First-principles data

According to DFT (r2SCAN), a Zn atom (bonded to 4 O; 3.31 Å from the defect) at an O vacancy holding two H (charge 0; as two H on metals; the missing O was bonded to 2 In and 2 Zn; nearest metals Zn at 1.9 Å, In at 2.2 Å, In at 2.5 Å, Zn at 2.7 Å and Zn at 3.6 Å) in amorphous In-Zn oxide (In:Zn = 1:5) (remark: not checked against measurements; a learned potential made the glass; with the core hole its sign may differ) has a Zn 1s BE shift (initial state only) vs. mean Zn BE of the defect-free film of 0.24 eV and an initial-state Zn 1s core-level shift (CLS) from the same atom's binding energy in the pristine structure of 0.02 eV.

At the DFT (r2SCAN) level, a Zn atom (bonded to 5 O; 2.66 Å from the defect) at an O vacancy (charge 0; the missing O was bonded to 2 In and 2 Zn; nearest metals In at 1.4 Å, Zn at 1.7 Å, In at 2.6 Å, Zn at 2.7 Å and Zn at 3.0 Å) in amorphous oxide of In and Zn in the atomic ratio 1:1 (remark: not checked against measurements; a learned potential made the glass; it may ionize in a larger cell; with the core hole its sign may differ) shows a Zn 1s BE shift (initial state only) vs. mean Zn BE of the defect-free film of -0.05 eV and an initial-state Zn 1s core-level shift (CLS) from the same atom's binding energy in the pristine structure of 0.03 eV.

According to DFT (r2SCAN), a Zn atom (neighbours O at 1.91, 1.95, 2.12, 2.24 and 2.31 Å; nearest metal Zn at 2.67 Å; 3.49 Å from the defect) at an O vacancy (charge +2; the missing O was bonded to 3 In and 1 Zn; nearest metals In at 2.3 Å, In at 2.3 Å, In at 2.4 Å, Zn at 2.8 Å and Zn at 3.3 Å) in amorphous In-Ga-Zn oxide (In:Ga:Zn = 2:1:3) (remark: not checked against measurements; a learned potential made the glass; without the cell's charged background, about 0.2 eV higher per unit of positive charge; with the core hole its sign may differ) has a Zn 1s BE shift (initial state only) vs. mean Zn BE of the defect-free film of 0.24 eV and an initial-state Zn 1s core-level shift (CLS) from the same atom's binding energy in the pristine structure of 0.48 eV.

At the DFT (r2SCAN) level, a Zn atom (bonded to 4 O; 3.16 Å from the defect) at an O vacancy with one H 2.4 Å away (charge -1; as H on metal; the missing O was bonded to 4 Zn; the metals nearest to the vacant site are Zn at 1.6 Å, Zn at 1.6 Å, Zn at 1.8 Å, Zn at 2.3 Å and Zn at 3.2 Å) in amorphous Ga-Zn oxide (Ga:Zn = 1:5) (remark: not checked against measurements; a learned potential made the glass; the structure isn't a minimum in HSE06; it may ionize in a larger cell; metals trap two of the electrons, and in HSE06 such forms are almost never as stable as charge +1; without the cell's charged background, about 0.2 eV higher per unit of positive charge; with the core hole its sign may differ) shows a Zn 1s BE shift (initial state only) vs. mean Zn BE of the defect-free film of -0.55 eV and an initial-state Zn 1s core-level shift (CLS) from the same atom's binding energy in the pristine structure of 0.14 eV.

At the DFT (r2SCAN) level, a Zn atom (bonded to 4 O; 3.94 Å from the defect) at an O vacancy (charge +2; the missing O was bonded to 1 In and 3 Zn; nearest metals Zn at 2.4 Å, In at 2.4 Å, Zn at 2.5 Å, Zn at 2.7 Å and Zn at 2.9 Å) in amorphous oxide of In and Zn in the atomic ratio 1:3 (remark: not checked against measurements; a learned potential made the glass; without the cell's charged background, about 0.2 eV higher per unit of positive charge; with the core hole its sign may differ) shows a Zn 1s BE shift (initial state only) vs. mean Zn BE of the defect-free film of 0.71 eV and an initial-state Zn 1s core-level shift (CLS) from the same atom's binding energy in the pristine structure of 0.18 eV.

At the DFT (r2SCAN) level, a Zn atom (bonded to 4 O; 3.28 Å from the defect) at interstitial H (charge -1; as H on metal; nearest metals Ga at 1.6 Å, Zn at 2.1 Å, Ga at 2.3 Å, Ga at 2.9 Å and Ga at 3.1 Å) in amorphous oxide of Ga and Zn in the atomic ratio 2:1 (remark: not checked against measurements; a learned potential made the glass; usually not the lowest form at this charge; includes a lasting rearrangement of the glass; without the cell's charged background, about 0.2 eV higher per unit of positive charge; with the core hole its sign may differ) shows a Zn 1s BE shift (initial state only) vs. mean Zn BE of the defect-free film of -0.33 eV and an initial-state Zn 1s core-level shift (CLS) from the same atom's binding energy in the pristine structure of 0.26 eV.

According to DFT (r2SCAN), a Zn atom (bonded to 4 O; 3.88 Å from the defect) at an O vacancy (charge 0; the missing O was bonded to 2 In and 2 Zn; nearest metals In at 1.7 Å, Zn at 1.7 Å, In at 2.4 Å, Zn at 2.7 Å and Zn at 3.1 Å) in amorphous In-Ga-Zn-O (In:Ga:Zn = 5:1:6) (remark: not checked against measurements; a learned potential made the glass; with the core hole its sign may differ) has a Zn 1s BE shift (initial state only) vs. mean Zn BE of the defect-free film of 0.08 eV and an initial-state Zn 1s core-level shift (CLS) from the same atom's binding energy in the pristine structure of -0.14 eV.

According to DFT (r2SCAN), a Zn atom (bonded to 4 O; 2.83 Å from the defect) at interstitial H (charge +1; as a hydroxyl; nearest metals Zn at 2.4 Å, Zn at 2.5 Å, Zn at 2.7 Å, Zn at 2.8 Å and Ga at 3.1 Å) in amorphous In-Ga-Zn-O (In:Ga:Zn = 3:1:2) (remark: not checked against measurements; a learned potential made the glass; without the cell's charged background, about 0.2 eV higher per unit of positive charge; with the core hole its sign may differ) has a Zn 1s BE shift (initial state only) vs. mean Zn BE of the defect-free film of 0.02 eV and an initial-state Zn 1s core-level shift (CLS) from the same atom's binding energy in the pristine structure of 0.10 eV.

At the DFT (r2SCAN) level, a Zn atom (bonded to 4 O; 3.31 Å from the defect) at an O vacancy with one H 4.0 Å away (charge -1; as H on metal; the missing O was bonded to 1 In, 1 Ga and 1 Zn; the metals nearest to the vacant site are Ga at 1.4 Å, In at 1.7 Å, Zn at 2.2 Å, Zn at 3.3 Å and In at 3.5 Å) in amorphous InGaZnO4 (remark: not checked against measurements; a learned potential made the glass; metals trap two of the electrons, and in HSE06 such forms are almost never as stable as charge +1; without the cell's charged background, about 0.2 eV higher per unit of positive charge; with the core hole its sign may differ) shows a Zn 1s BE shift (initial state only) vs. mean Zn BE of the defect-free film of 0.35 eV and an initial-state Zn 1s core-level shift (CLS) from the same atom's binding energy in the pristine structure of 0.27 eV.

At the DFT (r2SCAN) level, a Zn atom (neighbours O at 1.97, 1.98, 2.12 and 2.17 Å; H at 1.72 Å; nearest metal Ga at 2.69 Å; 1.72 Å from the defect) at an O vacancy holding one H (charge -1; as H on metal; the missing O was bonded to 2 Ga and 1 Zn; nearest metals Ga at 1.6 Å, Ga at 1.6 Å, Zn at 2.3 Å, Ga at 2.9 Å and Ga at 3.1 Å) in amorphous oxide of Ga and Zn in the atomic ratio 5:1 (remark: not checked against measurements; a learned potential made the glass; metals trap two of the electrons; without the cell's charged background, about 0.2 eV higher per unit of positive charge; with the core hole its sign may differ) shows a Zn 1s BE shift (initial state only) vs. mean Zn BE of the defect-free film of 0.49 eV and an initial-state Zn 1s core-level shift (CLS) from the same atom's binding energy in the pristine structure of 0.71 eV.